An In atom (bonded to 6 O at 2.06 to 2.33 Å) in amorphous InGaZnO<sub>4</sub> generated with a cooling rate of 3 K/ps (defect-free quenched configuration #4) was studied in HSE06 on r²SCAN geometries (remark: such values missed their lab check, which had only other elements; a learned potential made the glass; the sign means little, as η is near 1), where its ¹¹⁵In quadrupolar coupling constant C_Q equals -238 MHz.